Calculated properties

When NaCd2GaSe4 (I-42m, No. 121) is calculated with r2SCAN, the mean electronic relative permittivity is 5.681 and the long-wavelength refractive index (mean over directions) is 2.383.
We ran SCAN+rVV10 on CaAg2S2 (P-3m1, No. 164) and found that its hole mass (harmonic mean over directions) is 0.782 m_e.
We ran r²SCAN+rVV10 on BaSr2NiO4 (C2/c, No. 15) (at a pressure of 5 GPa) and found that its magnetic moment is 0.25 μB/atom.
We ran MACE-MPA-0 (machine-learned potential) on Hf2Nb5VS12 (P1, No. 1) and found that its volume is 21.1 Å³/atom.
We ran PBEsol on LuSc2InN4 (Pmmm, No. 47) and found that its volume is 12.0 Å³/atom.
When TiPdP (P-62m, No. 189) is calculated with r2SCAN, the density is 7.136 g/cm³, the mean distance to the nearest neighbour is 2.431 Å, the lattice constant a is 6.327 Å, the lattice constant c is 3.730 Å and the mean distance from the Ti site to its 11 nearest neighbours is 2.777 Å.
When MgLaCu2 (P63/mmc, No. 194) is calculated with AM05+SOC, the density of states within about 0.2 eV of the Fermi level is 0.747 states/eV per atom.
When VTaP2 (P-3m1, No. 164) is calculated with HSE06, the computed band gap is 0.00 eV.
We ran PBEsol on CaCdCu4O6 (Pmm2, No. 25) (ε_biax = +3% in the (100) plane) and found that its lowest optical phonon at the zone centre (negative if imaginary) is 69.48 cm⁻¹.
When fergusonite LuNbO4 is calculated with RS-DDH, the computed smallest direct gap is 5.809 eV.
We ran PBEsol on MgZn2SeTe2 (Imm2) (+4.5% shear strain between [100] and [010]) and found that its static dielectric constant is 10.0.
We ran RPA@r²SCAN on VNbC (R3m) and found that its formation energy is -0.42 eV/atom.
When InB3As4 (R3m, No. 160) (at a pressure of 10 GPa) is calculated with r²SCAN+rVV10, the density of states within about 0.2 eV of the Fermi level is 0.177 states/eV per atom.
When Cr3WSi8 (C222) is calculated with PBEsol, the bulk modulus is 215 GPa.
When ScInAl2N4 (P-4m2, No. 115) (+2.4% (100) biaxial strain, out-of-plane dimension fixed) is calculated with rSCAN, the energy relative to the unstrained cell is 17.84 meV/atom and the mean in-plane stress, positive in tension is 9.289 GPa.
We ran r2SCAN on HfTeCl2 (R3m, No. 160) and found that its hole mass (harmonic mean over directions) is 0.578 m_e.
When Ca2AgZn3 (R-3m, No. 166) is calculated with MACE-MPA-0 (machine-learned potential), the formation energy is -0.27 eV/atom.
We ran vdW-DF2 on Ga2PAs (P3m1) (+0.5% biaxial strain in the (0001) plane) and found that its volume is 24.7 Å³/atom.
We ran GAM on Be2GeSiP4 (I-4, No. 82) and found that its hole mass (harmonic mean over directions) is 0.308 m_e.
When TaMn4Ru (F-43m, No. 216) (ε_biax = -1% in the (111) plane) is calculated with PBEsol, the computed band gap is 0.00 eV.
When Cd2Hg2ZnS5 (Cm) is calculated with r²SCAN+SOC, the formation energy is -0.62 eV/atom.
We ran SCAN+rVV10 on Hf3NbC2Si2 (P3m1, No. 156) and found that its density of states within about 0.2 eV of the Fermi level is 0.419 states/eV per atom.
When YGeNO2 (Imma, No. 74) is calculated with HSE06, the computed smallest direct gap is 2.878 eV.
When Cu2AgB (R3m, No. 160) is calculated with r²SCAN+SOC (remark: doubtful), the mean Fermi velocity is 5.983 10⁵ m/s.